Calculated properties

Q: What does r2SCAN meta-GGA give for Pb5Si4C3 (Pm)?
A: The lattice constant a is 7.333 Å, the lattice constant b is 3.934 Å, the lattice constant c is 9.635 Å, the density is 7.080 g/cm³, the mean distance to the nearest neighbour is 2.106 Å and the β of the conventional cell is 91.92 °.

Q: What does DFT (PBEsol) give for La4AsPTe2 (Pmm2) (-1% biaxial strain in the (001) plane)?
A: The density of states within about 0.2 eV of the Fermi level is 0.356 states/eV per atom, the energy relative to the unstrained cell is 2.267 meV/atom and the mean in-plane stress, positive in tension is -1.261 GPa.

Task: estimate the PBEsol+D3(BJ) result for ZnGaF5 (Immm) (-1.5% uniaxial strain along [100]) (remark: doubtful).
Answer: hole mass (harmonic mean over directions) 1.792 m_e

Q: What does BEEF-vdW give for rocksalt ZnS (-2.4% biaxial strain in the (001) plane)?
A: The density of states within about 0.2 eV of the Fermi level is 0.166 states/eV per atom, the mean Fermi velocity is 3.374 10⁵ m/s, the energy relative to the unstrained cell is 9.167 meV/atom and the mean in-plane stress, positive in tension is -3.556 GPa.

Q: What does PBEsol+SOC give for Ti2ZrCo3 (P4/mmm) (on the lattice of Hf2ZrCo3)?
A: The density of states within about 0.2 eV of the Fermi level is 1.102 states/eV per atom, the largest spin moment on one atom is 0.876 μB and the largest orbital moment on one atom, in size is 0.046 μB.

Q: What does r2SCAN meta-GGA give for FrAgCu2S2 (C2/c) (C2/c order)?
A: The density is 4.864 g/cm³, the mean distance to the nearest neighbour is 2.446 Å, the lattice constant a is 9.489 Å, the lattice constant b is 5.623 Å, the lattice constant c is 13.37 Å and the β of the conventional cell is 91.12 °.

Task: estimate the HSE12 result for IrCo5Pt2 (Amm2).
Answer: density of states within about 0.2 eV of the Fermi level 0.244 states/eV per atom, spin polarisation near the Fermi level -15.64 % and largest spin moment on one atom 2.408 μB

Q: What does DFT (PBEsol) give for Tl4O5Te (I4/m)?
A: The hole mass (harmonic mean over directions) is 0.862 m_e.